According to DFT-HSE06, KHg2Cl5 (Immm) has a calculated smallest direct gap of 2.468 eV.
At the B3PW91 level, HfSi5N8 (I-4) (+3% biaxial strain in the (001) plane, other dimensions held) shows a calculated smallest direct gap of 4.806 eV.
At the DFT-PBEsol level, Al4CO4 (Cmc21) (uniaxial strain ε = +1% along [100]) shows a calculated smallest direct gap of 3.845 eV.
At the DFT-PBEsol level, AgIn2F7 (R-3m) (remark: doubtful: two programs disagree under PBEsol) shows a calculated smallest direct gap of 0.414 eV.
At the DFT-HSE06 level, ordered Ta1.5Nb0.5O5 (Cm) (+1.6% equibiaxial strain in (001)) shows a calculated smallest direct gap of 3.209 eV, an energy relative to the unstrained cell of 11.27 meV/atom and a mean in-plane stress, positive in tension of 8.302 GPa.
At the SOGGA11-X level, MgZn3S2Se2 (Cmm2) shows a calculated smallest direct gap of 4.872 eV.
According to GLLB-SC, NaGaCl3Br (Cm) (-3.6% uniaxial strain along [010]) has a calculated smallest direct gap of 6.610 eV.
At the r2SCAN+D3(BJ) level, MoF6 (R-3) (using the ReF6 cell parameters) shows a calculated smallest direct gap of 4.639 eV.
At the DFT-r2SCAN level, NaSrSb (P63/mmc) shows a calculated smallest direct gap of 0.314 eV.
At the RS-DDH level, C16H11BrO (P1) shows a calculated smallest direct gap of 4.066 eV.
At the DFT-HSE06 level, CdHg3Zn4Se8 (P3m1) (+1.6% equibiaxial strain in (10-10)) shows a calculated smallest direct gap of 0.574 eV, an energy relative to the unstrained cell of 3.723 meV/atom and a mean in-plane stress, positive in tension of 1.418 GPa.
At the evGW@r2SCAN level, Zn2PbSe4 (I-4) shows a calculated smallest direct gap of 0.879 eV.
At the HSE06@PBE level, 2H-LiTaSe2 shows a calculated smallest direct gap of 1.964 eV.
According to evGW0@r2SCAN, C14H8O2 (P21/c) has a calculated smallest direct gap of 5.095 eV.
At the v2-sregTM level, GeBiTe3 (R-3) (using the GeSbTe3 cell parameters) shows a calculated smallest direct gap of 0.382 eV.
According to DFT-HSE06, Mg2Ta2O7 (C2/m) has a calculated smallest direct gap of 5.717 eV and a hole mass (harmonic mean over directions) of 1.530 m_e.
At the DFT-HSE06 level, Sr2MgH6 (P-3m1) (uniaxial strain ε = +1% along [11-20]) shows a calculated smallest direct gap of 4.087 eV, an energy relative to the unstrained cell of 0.290 meV/atom and a uniaxial stress, positive in tension of 0.877 GPa.
At the DFT-PBEsol level, MgZrSe2 (P63/mmc) shows a calculated smallest direct gap of 0.877 eV.
According to DFT-HSE06, CsAuSe2 (P4/mbm) (at 1.5 GPa) has a calculated smallest direct gap of 2.146 eV and a hole mass (harmonic mean over directions) of 0.996 m_e.
According to DFT-PBEsol, In5AlP5Sb (Pmm2) (uniaxial strain ε = -1% along [100]) has a calculated smallest direct gap of 0.257 eV.
At the revPBE0 level, Ca2HfO4 (I4/mmm) (at 15 GPa) shows a calculated smallest direct gap of 6.253 eV.
At the DFT (LDA) level, ordered Hf0.25Zr0.75Se3 (Cm) shows a calculated smallest direct gap of 0.552 eV.
According to DFT-HSE06, Zn2Pb2GeO8 (C2/m) has a calculated smallest direct gap of 1.869 eV.
According to GW (G₀W₀@HSE06), Mo3WO12 (Cm) has a calculated smallest direct gap of 3.510 eV.
At the rSCAN level, Cd6S4SeTe (P3m1) shows a calculated smallest direct gap of 0.258 eV.
At the DFT-HSE06 level, Mg3Cd2HgTe6 (Cm) shows a calculated smallest direct gap of 1.791 eV.
According to DFT (LDA), MgCdSTe (R3m) has a calculated smallest direct gap of 0.184 eV.
According to revTPSS, Al2TaNbO8 (Cm) (-1% biaxial strain in the (100) plane) has a calculated smallest direct gap of 4.049 eV.
At the DFT-HSE06 level, Sr2FeCuO4 (C2/m) (at 3 GPa) shows a calculated smallest direct gap of 2.616 eV and a largest spin moment on one atom of 2.643 μB.
At the rev-vdW-DF2 level, CS2 (R-3c) (at p = 1 GPa) shows a calculated smallest direct gap of 2.924 eV.
According to CAM-B3LYP, Sc2SSe2 (C2/m) has a calculated smallest direct gap of 5.086 eV.
At the r2SCAN+rVV10 level, Mg2AlBiO6 (R3) (+0.8% equibiaxial strain in (0001)) shows a calculated smallest direct gap of 2.316 eV.